Calculated properties

compound  space group  system  functional  remark  result
Sr6YAl(BO3)6  R-3  O vacancy, site 18f at 0.01 0.26 0.2  r2SCAN with HSE06 band edges  -  number of unpaired electrons (q = +2) 0.00; number of unpaired electrons (q = 0) 0.00; number of unpaired electrons (q = -1) 1; number of unpaired electrons (q = -2) 0.00
YRuO3 (100) surface  Pnma  outermost layer 2 O, subsurface Y  DFT (r2SCAN)  -  magnetic moment within the atomic spheres of the uppermost Ru atoms 1.46 Bohr magnetons
Y2ZnSe4 (100) surface  Fd-3m  outermost layer half a plane of Zn, subsurface Y2Se4, from the bulk band edges  hybrid DFT (HSE06)  -  conduction band minimum below the vacuum level 4.99 eV
Mg2In2Se5  P-3m1  selenium-on-indium antisite defect (SeIn)  hybrid DFT (HSE06)  -  E(+/0) - E_VBM 0.39 eV; E_CBM - E(+/0) 1.06 eV; E(0/-) - E_VBM 0.61 eV; E_CBM - E(0/-) 0.83 eV
Mo0.743W0.257Se2  R3m  configurationally random alloy  hybrid DFT (HSE06)  -  theoretical bandgap energy 1.44 eV
ZnC6H2O4N2·2H2O  P-1  vacancy on the nitrogen sublattice (VN)  r2SCAN+rVV10 with HSE06 band edges  further charges may be stable  E(0/-) - E_VBM 2.33 eV; E_CBM - E(0/-) 1.27 eV
CaRuO4 (111) surface  Pbcn  outermost layer half a plane of O, subsurface O, half a plane of O and 2 O  DFT (r2SCAN)  -  magnetic moment within the atomic spheres of the uppermost Ru atoms 0.78 Bohr magnetons
Y3InO6  R-3  yttrium-site magnesium (MgY)  hybrid DFT (HSE06)  further charges may be stable  E(+/-) - E_VBM 1.14 eV; E_CBM - E(+/-) 4.06 eV